First-principles data

Compound  Case  Functional  Remark  Energy barrier to polarisation reversal, ΔE_b [meV per formula unit]
scandium-doped wurtzite GaN (12.5% of cation sites)  unstressed, one Ga42Sc6N48 SQS, uniform polarity inversion across the flat-layer hexagonal state  HSE06 on r2SCAN+rVV10 geometries  not checked against measurements  377.9